1. monoclinic InS in C2/m, no. 12: r2SCAN+rVV10 (remark: doubtful: it includes the strain energy of another functional's geometry) energy of formation -0.7 eV per atom [expt.: InS (Pnnm): formation enthalpy -32 kcal/mol, or -0.694 eV/atom (298 K)]
2. tetragonal BaCaNb2O6 in P4/mmm, no. 123, (001) in-plane biaxial strain of -1.5%: PET-OMat-S (machine-learned potential) energy relative to the unstrained cell 7.370 meV/atom, mean in-plane stress, positive in tension -5.841 GPa
3. trigonal SnSi7C8 in P3m1, no. 156: HSE06@PBE theoretical band gap 1.7 eV
4. monoclinic ScGa5N6 in Cm, no. 8: GFN1-xTB (tight binding) bulk modulus 103 GPa